Crystal & Symmetry & Functional & Mass density [g/cc] & E$_{hull}$ (compound itself excluded from the hull) [meV atom⁻¹] & Cohesive energy per atom [eV per atom] & DOS at E$_{F}$ [per eV per atom] \\
\hline
CaY2PPo2 & P-3m1 & r2SCAN+rVV10 & 6.42 & 32 & 4.83 & 0.28 \\
Li$_{2}$PdAu & I$\bar{4}$m2 & DFT (r2SCAN) & 8.94 & 39 & 3.12 & 0.24 \\